Simulation summary

the aqueous cleavage of the Si-O bond of Si(CH3)(OH)2-OSiH3 (a cluster model of a low-k organosilicate) by two HF (3 further explicit waters, etchant at 1 mol/L, its parts already together, associative path) was studied in r2SCAN-D4/SMD//B3LYP-D4 (remark: this method missed its lab check), where its relative Gibbs energy of the pre-reactive complex (25 °C, separated reactants as zero) equals 17.8 kJ/mol, its Gibbs energy of activation Δ‡G for TS1 measured from the isolated reactants (formation of the Si-F bond, 25 °C) equals 66.6 kJ/mol, its relative Gibbs energy of intermediate 1 (adduct, 25 °C, separated reactants = 0) equals 48.2 kJ/mol, its ΔG‡ of TS2 (3 H transfers) measured from the separated reactants at 25 °C equals 49.5 kJ/mol, its ΔG(separated reactants → adduct Int2) at 25 °C equals 45.0 kJ/mol and its Gibbs free energy of the product complex relative to the separated reactants at 25 °C equals 8.4 kJ/mol.

Within HSE06 (partly with r2SCAN force constants) + T-matrix and Boltzmann transport, vanadium substituting for Sn in rutile SnO2 (defects of charge +1 at 1×10²⁰ cm⁻³, no scattering by free electrons or holes, mean over crystal directions) (remark: the same calculation in r2SCAN missed its lab check on dopants that give free carriers; the defect's scattering is probably a little low; the change in the bonds probably reaches beyond the atoms calculated; rough, as an atom is too loosely held to be harmonic) is found to have a relative reduction in κph (300 K) of 23 % and a defect contribution to the thermal resistivity at room temperature of 6.4 m K/kW.

An ordered monolayer of the thiol C11H24S (R-SH → RS* + ½ H2, R = undecyl) on bare TiN(100) was studied in rev-vdW-DF2 (remark: this kind of calculation missed its lab check), where its most stable coverage by energy per molecule (among 3.2, 3.74 and 4.48) equals 4.48 molecules/nm².

Within r2SCAN+rVV10, wurtzite AlN with Y on 4.17% of the cation sites (stress-free, one quasi-random Al46Y2N48 cell) is found to have a Bader charge of Al (average) of 2.50 e, a Bader charge of Y (average) of 1.97 e and a Bader charge of N (average) of -2.48 e.

the first transition state in the aqueous cleavage of the Si-C bond of SiF3-CH3 (a cluster model of a low-k organosilicate) by HF with H3O⁺ (3 further explicit waters, etchant at 1 mol/L, its parts already together, associative path; at this point: Si-F forms) was studied in ωB97M-V/SMD//B3LYP-D4, where its Si–C(leaving group) Wiberg bond index equals 0.83, its partial charge on the central Si from IAO population analysis equals 1.97 e, its net atomic charge of the leaving C from IAO population analysis equals -0.94 e and its Si-F Wiberg bond order (forming bond) equals 0.21.

Within ωB97M-V//ωB97X-D3(BJ), the gas-phase dissociation Ir(hfac)(C2H4)⁺ → Ir(C2H4) + hfac⁺ (rearranged) (hfac: hexafluoroacetylacetonato) (remark: not checked against measurements) is found to have a D(0 K) of 6.24 eV.

the reaction Mo((CH3)3CN)2(N(CH3)2)2* → Mo((CH3)3CN)2(CH3NCH2)(N(CH3)2)* + H* on Si-terminated tetragonal MoSi2(112) was studied in r2SCAN+rVV10//rev-vdW-DF2 (remark: this method puts whole depositions too far uphill), where its ΔE of reaction with adsorbates at infinite separation equals -0.03 eV.

Li substituting for Ga in hexagonal GaN was studied in r²SCAN, where its Bader charge of the Li atom in charge state -2 equals 0.87 e.

Within ωB97X-D3(BJ), gaseous OF2⁺ (doublet, cation of: oxygen difluoride) is found to have a zero-point vibrational energy of 0.178 eV.

Within rev-vdW-DF2, O-doped Nb(110) (one substitutional O in the topmost layer) (O does not stay on-site when relaxed) (remark: this method missed its lab check on pure metals; metastable, as the impurity lies lower away from the site) is found to have a substitution energy ΔE_sub (O reservoir: H2O gas minus H2, Nb reservoir: solid Nb) of -1.07 eV and an energy of segregation from the corresponding site 4.6 Å deep to this site (negative if favorable) of -1.33 eV.

Within HSE06 (partly with r2SCAN force constants) + T-matrix and Boltzmann transport, Ga on C's site in C [Fd-3m] (charge -1, no free-carrier scattering) (remark: the same calculation in r2SCAN missed its lab check on dopants that give free carriers) is found to have a defect concentration nd that lowers κL by 10% at room temperature of 1.3e+18 cm⁻³ and a defect concentration nd that lowers κL by 50% at room temperature of 2.1e+19 cm⁻³.

An O atom (bonded to 4 In; 3.67 Å from the defect) at an O vacancy (charge 0; the missing O was bonded to 3 In; nearest metals In at 1.7 Å, In at 2.0 Å, In at 2.6 Å, In at 3.8 Å and In at 3.8 Å) in In2O3 in the amorphous phase was studied in LAK on r2SCAN geometries (remark: such values missed their lab check; a learned potential made the glass; it may ionize in a larger cell), where its ¹⁷O QCC (C_Q) equals -2.64 MHz.

Within HSE06 on r2SCAN geometries, Rh on Si's site at the Lomer edge dislocation in Si [Fd-3m] (Burgers vector 1/2⟨110⟩, line along ⟨110⟩, glide plane (001), core structure: 5/7 ring, one defect per 15.4 Å of line) (remark: not checked against measurements; the crystal between the cell's cores is strongly sheared) is found to have a lowest-formation-energy charge state in the dislocation core, EF at midgap of -1 e, a ground-state charge of the defect in bulk material away from the dislocation, EF at the middle of the band gap of 1 e, a charge transition level ε(+1/0) at the dislocation core, relative to the bulk VBM of 0.29 eV, a charge transition level ε(0/-1) at the dislocation core, relative to the bulk VBM of 0.32 eV, an ε(+1/0) − E_VBM in the bulk of 0.59 eV and an ε(0/-1) − E_VBM in the bulk of 0.88 eV.

Within ωB97X-D3(BJ), the gas-phase reaction HfCp2Cl2 + SiH3NHSiH3 → Hf(N(SiH3)2)CpCl2 + CpH (second reactant: a molecular model of an imide bridge; surface modeled: silicon nitride) is found to have a Hf-N distance (new bond, first product) of 2.04 angstrom, a Hf–N Mayer bond order in the first product (new bond) of 0.99, a Hf Hirshfeld charge (first product) of 0.60 e, a newly formed H–C bond distance in product 2 of 1.11 angstrom and a Mayer bond order of the second product's new hydrogen–carbon bond of 0.92.

Within r2SCAN on HSE06 geometries, C on Si's site next to P on Si's site in alpha-quartz SiO2 [P3221] (charge 0, spin 1/2, about C1 symmetry, nucleus: O with 1 C at 1.37 Å and 1 Si at 1.63 Å, 1.37 Å from the atom with the most spin) (remark: this charge is never the stable one) is found to have an eQV_zz/h at the ¹⁷O nucleus of -9.12 MHz and a Voronoi spin population of the atom of 0.094 electrons.

Within CCSD(T)//ωB97X-D3(BJ), the oxygen-transfer redox reaction WOCl4(g) + CO(g) → WCl4(g) + CO2(g) (remark: the same calculation in ωB97M-V missed its lab check on transition metals' reaction enthalpies; strong spin-orbit coupling is left out) is found to have an enthalpy of reaction at 298 K of 72.6 kJ/mol.

the gas-phase dissociative ionization e⁻ + OiPr → iPr⁺ + O + 2 e⁻ (parent molecule: isopropoxyl radical) was studied in CCSD(T)//ωB97X-D3(BJ) (remark: not checked against measurements), where its 0 K thermochemical limit for the reaction equals 11.28 eV.

wurtzite AlN:B with 16.7% cation substitution and B columns running along the c axis (no external stress, supercell composition Al40B8N48) was studied in GGA-PBEsol (remark: the same calculation in r2SCAN+rVV10 missed its lab check), where its ε∞ (E ⊥ c) equals 4.68 and its electronic contribution-only relative permittivity ε∞,33, 3 ∥ c equals 4.88.

Within r2SCAN with HSE06 band edges, Si substituting for O in zincite (ZnO) (under the most favourable growth conditions for the dopant, Δμ_Si = -2.73 eV and Δμ_O = -3.28 eV relative to the elemental phases) (remark: an unsure finite-size correction; not checked against measurements) is found to have a formation energy E_f of the defect with charge +4 for a Fermi level at the top of the valence band of -2.21 eV and a formation energy E_f of the defect with charge +3 for a Fermi level at the top of the valence band of -0.54 eV.

C GB diffusion in bcc Mo (along the Σ3(112)[1-10] STGB) was studied in RPBE (remark: the same calculation in r2SCAN missed its lab check), where its energy of C in the substitutional position above its ground-state configuration there equals 2.08 eV and its ΔE(C_i) relative to the most stable C state there equals 0.00 eV.

An O atom (bonded to 1 Ga and 2 Zn; 2.68 Å from the defect) at an O vacancy (charge +2; the missing O was bonded to 1 In and 3 Zn; nearest metals Zn at 2.2 Å, Zn at 2.6 Å, In at 2.7 Å, Zn at 2.7 Å and Zn at 3.3 Å) in a-InGaZnO (In:Ga:Zn = 3:1:1) was studied in LAK on r2SCAN geometries (remark: such values missed their lab check; a learned potential made the glass), where its ¹⁷O QCC (C_Q) equals -3.74 MHz.

zinc blende AlN co-doped with 16.7% Ca and 16.7% Hf on the cation sites (relaxed lattice parameters and positions (zero stress), one Al32Ca8Hf8N48 SQS, no configurational averaging) was studied in HSE06 on r2SCAN+rVV10 geometries (remark: not checked against measurements), where its ΔEv relative to wurtzite (anion alignment) equals -0.28 eV and its ΔCBM vs. wurtzite, anion alignment equals -0.30 eV.

An ordered monolayer of the thiol C11H24OS (R-SH → RS* + ½ H2, R = 11-hydroxyundecyl) on Cu(100) (clean surface) (coverage 3.94 molecules nm⁻², 1 per surface cell) was studied in r2SCAN+rVV10 on rev-vdW-DF2 geometries (remark: not checked against measurements; without the metal adatoms that real thiolates bind), where its per-molecule reaction energy ΔEr (from the uncoated surface and gaseous reactant, ΔEr < 0 favorable) equals -2.72 eV.

Within r2SCAN+rVV10, polar orthorhombic (Pca21) ZrO2 with Sc on 6.25% of the cation sites and compensating vacancies on 1.56% of the O sites ((111) epitaxial film, -2% biaxial strain, alloy modeled by one Zr30Sc2O63 SQS) is found to have a density of 6.005 g/cm³ and an effective phonon frequency of the polar modes of 317 cm^-1.

Within r2SCAN+rVV10, one Cr atom on a perfect GaS monolayer without a substrate (transition state for permeation through the layer) is found to have an atom–sheet distance, measured from the sheet's mid-plane of 1.43 angstrom, a Bader effective charge of Cr, positive for electron loss of 0.84 e, a Hirshfeld moment on Cr of 3.40 μ_B, a total magnetization of 4 μ_B, a shortest Cr-Ga distance of 2.26 angstrom and a shortest Cr-S distance of 2.36 angstrom.

Within r2SCAN + T-matrix and Boltzmann transport, Ca substituting for Si in 4H-SiC (polytype 4H, cubic (k) Si site, charge state -2, direction-averaged, carrier scattering of phonons omitted) (remark: this method missed its lab check on dopants that give free carriers; the defect's scattering is probably a little low) is found to have a defect concentration nd that lowers κL by 10% at room temperature of 2.4e+18 cm⁻³ and a defect concentration nd that lowers κL by 50% at room temperature of 6.3e+19 cm⁻³.

Within r2SCAN with HSE06 band edges, Si in an interstitial position in cuprite (Cu2O) (remark: a lower state may be missing; a further charge may be stable) is found to have an upper limit of the stable charge-state range of 2 e and a minimum stable charge state of -1 e.

Ta at the Σ5 (310)[001] symmetric tilt grain boundary in fcc Rh (substituting on the most open Rh site, one solute atom per 0.91 nm²) was studied in r²SCAN (remark: this method missed its lab check), where its dopant or impurity segregation energy, bulk Rh substitutional site as zero (negative if trapped) equals 0.07 eV.

Within HISS, an O vacancy with added NH near the interface of amorphous Al2O3 on bixbyite In2O3(001) (0.0 Å inside the bixbyite In2O3 layer, measured from interface 1) (remark: one site in one model; a metastable level in HSE06; the same calculation in HSE06 missed its lab check) is found to have a +2/+1 transition level above the VBM of bixbyite In2O3 of 1.33 eV and a +1/0 transition level above the VBM of bixbyite In2O3 of 1.28 eV.

SiH2OH(ads) → SiH2(ads) + OH(ads) on Mo3Si(110) with Si termination was studied in rev-vdW-DF2 (remark: this method missed its lab check), where its reaction barrier measured from the adsorbed reactant equals 0.27 eV.

Within RPBE//r2SCAN+rVV10, the reaction Hf* + 4 F* + SiCl4(g) → Hf vacancy + HfF3Cl(g) + SiFCl3(g) at a top Hf atom (originally bonded to already come out onto the surface, 6.3 Å from its site, and has 6 F) on fluorinated m-HfO2(-111), F areal density 18.3 × 10¹⁴ cm⁻² (1.31 nm² supercell with the surface rebuilt) (remark: r2SCAN+rVV10 missed its lab check on which materials etch; the surface has many rebuilt forms, and lower ones may exist; the surface is metastable, as it has a lower form) is found to have an overall ΔE per removed atom of 0.79 eV.

Within HSE06-D3(BJ) on r2SCAN+rVV10 geometries, an antiparallel bilayer of PtSe2 sliding from AbC AcB to AbC BaC stacking (at +4% biaxial strain, sites lettered from the bottom, anions in capitals) (remark: not checked against measurements) is found to have a Δ(V_vac,top − V_vac,bottom) of -181.1 mV and an out-of-plane 2D switchable polarisation (magnitude of ΔPz/2) of 0.802 pC/m.